Computed values

Compound  Case  Theory  (0/+) charge transition level above the VBM [eV]  (0/+) charge transition level below the CBM [eV]
wurtzite zinc oxide  Ag on the Zn site adjacent to Cl on the O site  HSE06  0.74  1.79